Simulation summary

formula  space group  system  method  remark  result  measured
BaSrTiNbO₆  F4̄3m  in the BaSrZrNbO₆ lattice  HSE06  -  density of states within about 0.2 eV of the Fermi level 0.212 states/eV per atom  -
YPt₄CuGa₂  P4/mmm  -  PBEsol  -  density of states within about 0.2 eV of the Fermi level 0.377 states/eV per atom; shear modulus (Hill average) 56.97 GPa; Young's modulus (Hill average) 154.6 GPa; elastic constant C11 235.8 GPa; elastic constant C12 156.3 GPa; elastic constant C13 145.1 GPa  -
Hf₃Se₂  I4/mmm  +1% uniaxial strain parallel to [110]  HSE06+D3(BJ)  -  density of states within about 0.2 eV of the Fermi level 0.262 states/eV per atom; energy relative to the unstrained cell 1.916 meV/atom; uniaxial stress, positive in tension 3.027 GPa  -
NiSi  Pmmn  [010]–[100] shear strain: +1.5%  BEEF-vdW  -  density of states within about 0.2 eV of the Fermi level 0.297 states/eV per atom; mean Fermi velocity 5.737 10⁵ m/s; energy relative to the unstrained cell 0.979 meV/atom; shear stress 1.787 GPa  -
TiMn₂Ga  Fm3̄m  in the WMn₂Ga lattice  OFR2  doubtful  density of states within about 0.2 eV of the Fermi level 0.442 states/eV per atom; mean Fermi velocity 2.101 10⁵ m/s; spin polarisation near the Fermi level -83.87 %; largest spin moment on one atom 1.882 μB  -
Ru₂Ni  I4/mmm  -  PBEsol  -  density of states within about 0.2 eV of the Fermi level 1.200 states/eV per atom; mean Fermi velocity 3.773 10⁵ m/s; shear modulus (Hill average) 156.1 GPa; Young's modulus (Hill average) 396.7 GPa; elastic constant C11 538.5 GPa; elastic constant C12 130.1 GPa  -
NbSiP  P4/nmm  [001]–[110] shear strain: +3%  PBEsol  -  density of states within about 0.2 eV of the Fermi level 0.195 states/eV per atom; energy relative to the unstrained cell 1.486 meV/atom; shear stress 1.636 GPa  -
NbRh₂Pd  P4/mmm  -  HSE06  -  density of states within about 0.2 eV of the Fermi level 0.633 states/eV per atom; mean Fermi velocity 4.040 10⁵ m/s; shear modulus (Hill average) 128.7 GPa; Young's modulus (Hill average) 332.1 GPa; elastic constant C11 386.3 GPa; elastic constant C12 200.3 GPa  -
L12 FePd₃  -  -  r2SCAN+SOC  -  density of states within about 0.2 eV of the Fermi level 0.645 states/eV per atom; largest spin moment on one atom 3.503 μB; largest orbital moment on one atom, in size 0.061 μB  ordered moment = 3.1 μB (ordered, for Fe)
V₂CSn MAX phase  P6₃/mmc  -  LDA  -  density of states within about 0.2 eV of the Fermi level 0.737 states/eV per atom  -
MgLaPtAu  R3m  -  HSE12s  -  density of states within about 0.2 eV of the Fermi level 0.357 states/eV per atom; mean Fermi velocity 7.116 10⁵ m/s  -
LaCu₂Ge₂  I4/mmm  -  HISS+SOC  -  density of states within about 0.2 eV of the Fermi level 0.214 states/eV per atom  -
PdGaO₂  R3̄m  -  HSE12  -  density of states within about 0.2 eV of the Fermi level 0.071 states/eV per atom  -
Lu3Ni2Au  P4/mmm  -  PBEsol  -  density of states within about 0.2 eV of the Fermi level 0.643 states/eV per atom; shear modulus (Hill average) 42.94 GPa; Young's modulus (Hill average) 113.5 GPa; elastic constant C11 151.8 GPa; elastic constant C12 81.35 GPa; elastic constant C13 79.18 GPa  -
Pt₂AuAl  P4/mmm  in the Pt₂CuAl lattice  optB86b-vdW  -  density of states within about 0.2 eV of the Fermi level 0.209 states/eV per atom  -
V2Ni  Fmmm  +2% biaxial strain in the (010) plane, other dimensions held  r2SCAN  -  density of states within about 0.2 eV of the Fermi level 1.033 states/eV per atom; mean Fermi velocity 3.290 10⁵ m/s; energy relative to the unstrained cell 13.83 meV/atom; mean in-plane stress, positive in tension 8.520 GPa  -
V₄FeW₃  Im3̄m  [110]–[001] shear strain: +5.4%  WC  -  density of states within about 0.2 eV of the Fermi level 0.546 states/eV per atom; energy relative to the unstrained cell 11.05 meV/atom; shear stress 4.976 GPa  -
Sc₂GeSb  R3̄m  -  HSE06  -  density of states within about 0.2 eV of the Fermi level 0.447 states/eV per atom; mean Fermi velocity 6.029 10⁵ m/s  -
ordered MnIn₀.₅Ga₀.₅  P4/mmm  in the Ti₂InGa lattice  MS2  -  density of states within about 0.2 eV of the Fermi level 0.757 states/eV per atom; mean Fermi velocity 3.811 10⁵ m/s; spin polarisation near the Fermi level -44.26 %; largest spin moment on one atom 3.513 μB  -
MnCrB₂  Amm2  in the WCrB₂ lattice  TPSS  -  density of states within about 0.2 eV of the Fermi level 0.613 states/eV per atom; mean Fermi velocity 2.281 10⁵ m/s; spin polarisation near the Fermi level 30.40 %; largest spin moment on one atom 2.500 μB  -
Ti₂TaCu₆  P6/mmm  -  HSE06  -  density of states within about 0.2 eV of the Fermi level 0.396 states/eV per atom  -
VRh₇  Fm3̄m  -  r2SCAN+rVV10  -  density of states within about 0.2 eV of the Fermi level 0.921 states/eV per atom  -
MgZrIrCo  F4̄3m  -  LDA  -  density of states within about 0.2 eV of the Fermi level 0.345 states/eV per atom; mean Fermi velocity 3.459 10⁵ m/s  -
RhAuCu4  F-43m  -  HSE06  -  density of states within about 0.2 eV of the Fermi level 0.279 states/eV per atom; shear modulus (Hill average) 57.78 GPa; Young's modulus (Hill average) 154.1 GPa; elastic constant C11 213.4 GPa; elastic constant C12 124.5 GPa; elastic constant C44 68.88 GPa  -